{"formula": "aqueous cleavage of the Si-O bond of Si(CH3)(OH)2-OSiH3 (a cluster model of a low-k organosilicate) by water (helped by NH4⁺)", "case": "3 further explicit waters, etchant at 1 mol/L, associative path", "xc": "B3LYP-D4/C-PCM", "remark": "this method missed its lab check", "Gibbs energy rise at 25 °C (between the two points that set ωB97M-V's barrier) [kJ/mol]": 117.0}
{"formula": "the aqueous cleavage of the Si-Ge bond of Si(OH)3-GeH3 (a cluster model of SiGe) by water", "case": "3 further explicit waters, in pure water, associative path", "xc": "B3LYP-D4/C-PCM", "remark": "this method missed its lab check; ωB97M-V's barriers for Ge and SiGe are far above those from measured etch rates", "Gibbs energy rise at 25 °C (between the two points that set ωB97M-V's barrier) [kJ/mol]": 87.2}
{"formula": "aqueous scission of the titanium–oxygen bond in Ti(OH)2F-OTi(OH)3 (a molecular model for TiO2) by HF in the presence of H3O⁺", "case": "3 further explicit waters, etchant at 1 mol/L, its parts already together, a path on which the metal first binds the new group", "xc": "B3LYP-D4/C-PCM", "remark": "this method missed its lab check; the metal has fewer neighbors than in many solids, so may react far more easily than its film; the metal may hold too few waters; ωB97M-V's barriers on metals are below measured ones; forms with a further bridge, which can be much lower, were left out", "Gibbs energy rise at 25 °C (between the two points that set ωB97M-V's barrier) [kJ/mol]": 51.6}
{"formula": "HF attack on the germanium model cluster Ge(OH)3-GeH3 with Ge–Ge bond rupture in aqueous solution", "case": "3 further explicit waters, etchant at 1 mol/L, associative path", "xc": "B3LYP-D4/C-PCM", "remark": "this method missed its lab check; ωB97M-V's barriers for Ge and SiGe are far above those from measured etch rates", "Gibbs energy rise at 25 °C (between the two points that set ωB97M-V's barrier) [kJ/mol]": 168.2}
{"formula": "aqueous-phase HF attack on a Ge(GeH3)F2–H cluster representing germanium with cleavage of the Ge–H bond", "case": "3 further explicit waters, etchant at 1 mol/L, associative path", "xc": "B3LYP-D4/C-PCM", "remark": "this method missed its lab check; ωB97M-V's barriers for Ge and SiGe are far above those from measured etch rates", "Gibbs energy rise at 25 °C (between the two points that set ωB97M-V's barrier) [kJ/mol]": 121.2}
{"formula": "Ge–Si bond cleavage in Ge(GeH3)2(OH)-SiH3 (a cluster model of SiGe) by HF2⁻ in aqueous solution", "case": "3 further explicit waters, etchant at 1 mol/L, direct path with no adduct", "xc": "B3LYP-D4/C-PCM", "remark": "this method missed its lab check; ωB97M-V's barriers for Ge and SiGe are far above those from measured etch rates", "Gibbs energy rise at 25 °C (between the two points that set ωB97M-V's barrier) [kJ/mol]": 160.2}
{"formula": "aqueous-phase reaction of F⁻ with the zirconium silicate model cluster Si(OH)3–OZr(OH)3 that breaks the Si–O bond", "case": "3 further explicit waters, etchant at 1 mol/L, associative path", "xc": "B3LYP-D4/C-PCM", "remark": "this method missed its lab check; the metal has fewer neighbors than in many solids, so may react far more easily than its film; the metal may hold too few waters; forms with a further bridge, which can be much lower, were left out", "Gibbs energy rise at 25 °C (between the two points that set ωB97M-V's barrier) [kJ/mol]": 87.9}
{"formula": "Si–C bond hydrolysis of the low-k SiCOH model cluster Si(OH)3-CH3 in liquid water", "case": "3 further explicit waters, in pure water, associative path", "xc": "B3LYP-D4/C-PCM", "remark": "this method missed its lab check", "Gibbs energy rise at 25 °C (between the two points that set ωB97M-V's barrier) [kJ/mol]": 223.0}
{"formula": "aqueous cleavage of the B-O bond of [BF3-OH]⁻ by HF with H3O⁺", "case": "3 further explicit waters, etchant at 1 mol/L, its parts already together, direct path with no adduct", "xc": "B3LYP-D4/C-PCM", "remark": "this method missed its lab check", "Gibbs energy rise at 25 °C (between the two points that set ωB97M-V's barrier) [kJ/mol]": 88.3}
{"formula": "breaking of the Si-N bond of the SiN_x model cluster Si(NH2)3-NH2 by the HF/H3O⁺ pair in water", "case": "3 further explicit waters, etchant at 1 mol/L, its parts already together, associative path", "xc": "B3LYP-D4/C-PCM", "remark": "this method missed its lab check; ωB97M-V's Si-N barriers are far below those from measured etch rates", "Gibbs energy rise at 25 °C (between the two points that set ωB97M-V's barrier) [kJ/mol]": 45.1}
{"formula": "aqueous cleavage of the Si-C bond of Si(OH)3-CH2SiH3 (a cluster model of SiC or SiCO) by two HF", "case": "3 further explicit waters, etchant at 1 mol/L, its parts already together, associative path", "xc": "B3LYP-D4/C-PCM", "remark": "this method missed its lab check", "Gibbs energy rise at 25 °C (between the two points that set ωB97M-V's barrier) [kJ/mol]": 188.4}
{"formula": "aqueous reaction Ti(OH)3-OSi(OH)3 + HCl (Ti–O cleavage, Ti silicate cluster model)", "case": "3 further explicit waters, etchant at 1 mol/L, its parts already together, a path on which the metal first binds the new group", "xc": "B3LYP-D4/C-PCM", "remark": "this method missed its lab check; the metal has fewer neighbors than in many solids, so may react far more easily than its film; the metal may hold too few waters; ωB97M-V's barriers on metals are below measured ones; forms with a further bridge, which can be much lower, were left out", "Gibbs energy rise at 25 °C (between the two points that set ωB97M-V's barrier) [kJ/mol]": 39.6}
{"formula": "HF-facilitated reaction of water with SiCl3-Cl that breaks the Si–Cl bond in aqueous solution", "case": "3 further explicit waters, etchant at 1 mol/L, associative path", "xc": "B3LYP-D4/C-PCM", "remark": "this method missed its lab check", "Gibbs energy rise at 25 °C (between the two points that set ωB97M-V's barrier) [kJ/mol]": 46.6}
{"formula": "the aqueous oxidation of the Si-Si bond of SiH2(OH)-Si(SiH3)3 (a cluster model of silicon) by H2O2", "case": "3 further explicit waters, etchant at 1 mol/L, multistep oxidation", "xc": "B3LYP-D4/C-PCM", "remark": "this method missed its lab check", "Gibbs energy rise at 25 °C (between the two points that set ωB97M-V's barrier) [kJ/mol]": 77.6}
{"formula": "the aqueous cleavage of the In-O bond of In(OH)2(H2O)-OIn(OH)2(H2O) (a cluster model of In2O3) by HCl", "case": "3 further explicit waters, etchant at 1 mol/L, its parts already together, a path on which the metal first binds the new group", "xc": "B3LYP-D4/C-PCM", "remark": "this method missed its lab check; the metal has fewer neighbors than in many solids, so may react far more easily than its film; the metal may hold too few waters; ωB97M-V's barriers on metals are below measured ones; forms with a further bridge, which can be much lower, were left out", "Gibbs energy rise at 25 °C (between the two points that set ωB97M-V's barrier) [kJ/mol]": 31.6}
{"formula": "the aqueous cleavage of the Si-Si bond of Si(AsH2)(SiH3)(OH)-SiH3 (a cluster model of silicon with arsenic) by water", "case": "3 further explicit waters, in pure water, direct path with no adduct", "xc": "B3LYP-D4/C-PCM", "remark": "this method missed its lab check", "Gibbs energy rise at 25 °C (between the two points that set ωB97M-V's barrier) [kJ/mol]": 119.0}
{"formula": "breaking of the Si-N bond by NH2O⁻(aq) in SiN_x modeled as the cluster Si(OH)3-N(SiH3)2", "case": "3 further explicit waters, etchant at 1 mol/L, associative path", "xc": "B3LYP-D4/C-PCM", "remark": "this method missed its lab check; ωB97M-V's Si-N barriers are far below those from measured etch rates", "Gibbs energy rise at 25 °C (between the two points that set ωB97M-V's barrier) [kJ/mol]": 96.6}
{"formula": "the aqueous oxidation of the Si-Si bond of Si(GeH3)(SiH3)(OH)-SiH3 (a cluster model of SiGe) by H2O2", "case": "3 further explicit waters, etchant at 1 mol/L, multistep oxidation", "xc": "B3LYP-D4/C-PCM", "remark": "this method missed its lab check", "Gibbs energy rise at 25 °C (between the two points that set ωB97M-V's barrier) [kJ/mol]": 100.2}
{"formula": "water attack on cluster-modeled SiGe (Si(GeH3)F2-GeH3) with Si-Ge bond rupture in aqueous solution", "case": "3 further explicit waters, in pure water, associative path", "xc": "B3LYP-D4/C-PCM", "remark": "this method missed its lab check; ωB97M-V's barriers for Ge and SiGe are far above those from measured etch rates", "Gibbs energy rise at 25 °C (between the two points that set ωB97M-V's barrier) [kJ/mol]": 75.9}
{"formula": "aqueous cleavage of the Si-Si bond of Si(SiH3)(NH2)(OH)-SiH3 (a cluster model of silicon with nitrogen) by water", "case": "3 further explicit waters, in pure water, associative path", "xc": "B3LYP-D4/C-PCM", "remark": "this method missed its lab check", "Gibbs energy rise at 25 °C (between the two points that set ωB97M-V's barrier) [kJ/mol]": 67.3}
{"formula": "acid-assisted Si–Cl hydrolysis of Si(OH)3-Cl in water (acid: H3O⁺)", "case": "3 further explicit waters, etchant at 1 mol/L, associative path", "xc": "B3LYP-D4/C-PCM", "remark": "this method missed its lab check; probably too high, as the hydronium must stay beside the bond", "Gibbs energy rise at 25 °C (between the two points that set ωB97M-V's barrier) [kJ/mol]": 69.0}
{"formula": "HF2⁻-induced Si–O bond scission in Si(CH3)2F–OSiH3 (low-k OSG cluster model) in aqueous solution", "case": "3 further explicit waters, etchant at 1 mol/L, associative path", "xc": "B3LYP-D4/C-PCM", "remark": "this method missed its lab check", "Gibbs energy rise at 25 °C (between the two points that set ωB97M-V's barrier) [kJ/mol]": 78.3}
{"formula": "Si-Si bond cleavage in Si(SiH3)F2-SiH3 (a cluster model of silicon) by HF in aqueous solution", "case": "3 further explicit waters, etchant at 1 mol/L, associative path", "xc": "B3LYP-D4/C-PCM", "remark": "this method missed its lab check", "Gibbs energy rise at 25 °C (between the two points that set ωB97M-V's barrier) [kJ/mol]": 95.9}
{"formula": "oxidation of the Si–Ge bond in the SiGe cluster model SiH2(OH)-GeH3 by H2O2 in aqueous solution", "case": "3 further explicit waters, etchant at 1 mol/L, multistep oxidation", "xc": "B3LYP-D4/C-PCM", "remark": "this method missed its lab check; ωB97M-V's barriers for Ge and SiGe are far above those from measured etch rates", "Gibbs energy rise at 25 °C (between the two points that set ωB97M-V's barrier) [kJ/mol]": 76.2}
{"formula": "the aqueous cleavage of the Si-O bond of Si(OH)3-OSiH3 (a cluster model of SiO2) by NH2OH (by its O)", "case": "3 further explicit waters, etchant at 1 mol/L, associative path", "xc": "B3LYP-D4/C-PCM", "remark": "this method missed its lab check", "Gibbs energy rise at 25 °C (between the two points that set ωB97M-V's barrier) [kJ/mol]": 94.3}
{"formula": "Sn–O bond cleavage in Sn(OH)3-OSn(OH)3 (SnO2 cluster model) by two HF molecules in aqueous solution", "case": "3 further explicit waters, etchant at 1 mol/L, its parts already together, a path on which the metal first binds the new group", "xc": "B3LYP-D4/C-PCM", "remark": "this method missed its lab check; the metal has fewer neighbors than in many solids, so may react far more easily than its film; the metal may hold too few waters; ωB97M-V's barriers on metals are below measured ones; forms with a further bridge, which can be much lower, were left out", "Gibbs energy rise at 25 °C (between the two points that set ωB97M-V's barrier) [kJ/mol]": 68.0}
{"formula": "the aqueous cleavage of the Si-O bond of SiF3-OSi(OH)2F (a cluster model of SiO2) by acid hydrolysis with H3O⁺", "case": "3 further explicit waters, etchant at 1 mol/L, associative path", "xc": "B3LYP-D4/C-PCM", "remark": "this method missed its lab check; probably too high, as the hydronium must stay beside the bond", "Gibbs energy rise at 25 °C (between the two points that set ωB97M-V's barrier) [kJ/mol]": 61.5}
{"formula": "the aqueous cleavage of the Si-H bond of Si(OSiH3)3-H (a cluster model of silicon's native oxide) by OH⁻", "case": "3 further explicit waters, etchant at 1 mol/L, associative path", "xc": "B3LYP-D4/C-PCM", "remark": "this method missed its lab check", "Gibbs energy rise at 25 °C (between the two points that set ωB97M-V's barrier) [kJ/mol]": 74.9}
{"formula": "oxidation of the Ge–H bond in the Ge cluster model GeH(GeH3)2-H by H2O2 in aqueous solution", "case": "1 further explicit water, etchant at 1 mol/L, one-step oxidation", "xc": "B3LYP-D4/C-PCM", "remark": "this method missed its lab check; B3LYP-D4 and ωB97M-V disagree, so the saddle may be misplaced; ωB97M-V's barriers for Ge and SiGe are far above those from measured etch rates", "Gibbs energy rise at 25 °C (between the two points that set ωB97M-V's barrier) [kJ/mol]": 112.5}
{"formula": "reaction in which H3PO4 cleaves the Ge–N bond of Ge(OH)3-NHGe(OH)3, a model fragment of an oxidised germanium nitride surface, in an aqueous medium", "case": "3 further explicit waters, etchant at 1 mol/L, associative path", "xc": "B3LYP-D4/C-PCM", "remark": "this method missed its lab check", "Gibbs energy rise at 25 °C (between the two points that set ωB97M-V's barrier) [kJ/mol]": 13.3}
{"formula": "aqueous cleavage of the Si-F bond of Si(OSiH3)(OH)2-F (a cluster model of fluorinated SiO2) by acid hydrolysis with H3O⁺", "case": "3 further explicit waters, etchant at 1 mol/L, associative path", "xc": "B3LYP-D4/C-PCM", "remark": "this method missed its lab check; probably too high, as the hydronium must stay beside the bond", "Gibbs energy rise at 25 °C (between the two points that set ωB97M-V's barrier) [kJ/mol]": 103.6}
{"formula": "Si–N bond cleavage in the silicon nitride cluster model SiF3-NHSiH3 by HF with H3PO4 in aqueous solution", "case": "3 further explicit waters, etchant at 1 mol/L, its parts already together, associative path", "xc": "B3LYP-D4/C-PCM", "remark": "this method missed its lab check; rough, as its top isn't a saddle; ωB97M-V's Si-N barriers are far below those from measured etch rates", "Gibbs energy rise at 25 °C (between the two points that set ωB97M-V's barrier) [kJ/mol]": 62.8}